Computed values

At the OFR2 level, cubic PdAl [P213] shows a density of states within about 0.4 eV of the Fermi level of 0.272 states/eV per atom.

At the HSE level, a neutral V_Te center (site 3 of 3) in a sheet of Ta2Te3 (30-atom host supercell) shows a density of states within about 0.4 eV of the Fermi level of 0.282 states/eV per atom.

According to vdW-DF-C09, trigonal YGa3Al2 [P-3m1] has a calculated band gap of 0.00 eV.

According to r²SCAN, Cd substituting for Cu in SrCu2O2 [I41/amd] (25% Cd) (remark: doubtful) has a mean distance from the doped site to its 2 nearest neighbours of 2.294 Å.

According to SevenNet-0 (machine-learned potential), monoclinic CuCoS2 [P21/m] has a formation energy of -0.29 eV per atom.

At the r2SCAN+rVV10 level, Pb substituting for Bi in LaBiAl2O6 [R3] (1 in 4) shows a net spin moment of the cell of 1 μB and a largest spin moment on one atom of 0.180 μB.

At the HSE level, a (0 0 1)-oriented orthorhombic ScIrGa surface [Pnma] (7.5 Å thick layer) shows a calculated band gap of 0.00 eV.

At the PBEsol+SOC level, Ni8CuAu [C2/m] shows a density of states within about 0.4 eV of the Fermi level of 1.468 states/eV per atom, a largest spin moment on one atom of 0.620 μB and a largest orbital moment on one atom, in size of 0.049 μB.

According to HSE, a neutral V_Au center (site 4 of 4) in tetragonal Au9AgIn2 [P4/mmm] (24-atom host supercell) has a density of states within about 0.4 eV of the Fermi level of 0.263 states/eV per atom.

According to MS0, ZrAsS [Immm] (remark: doubtful: it includes the strain energy of another functional's geometry) has a formation energy of -1.34 eV per atom.

According to r²SCAN, a neutral V_Ti center in hexagonal TiNb2N3 [P-6m2] (supercell size: 48 atoms, reference: pure elements) has a formation energy of 2.98 eV.

At the GAM level, tetragonal PrPd2Si2 [I4/mmm] (remark: not the ground state) shows a density of states within about 0.4 eV of the Fermi level of 2.213 states/eV per atom, a spin polarisation near the Fermi level of 72.07 % and a largest spin moment on one atom of 2.186 μB.

According to HSE, a (10-10)-oriented trigonal Ni2Zn2Ge surface [P-3m1] (6.8 Å thick layer) has a work function of 4.32 eV.

At the HSE level, rhombohedral Y6BiO12 [R-3] shows a density of states within about 0.4 eV of the Fermi level of 0.469 states/eV per atom.

According to SOGGA, Zn substituting for Ga in Ga2Ti2O7 [P21/c] (1 in 8) (remark: doubtful: it includes the strain energy of another functional's geometry) has a substitution energy of 3.11 eV.

At the GGA-PBEsol level, rhombohedral Pd3S2 [R32] shows a volume of 16.6 Å³ per atom.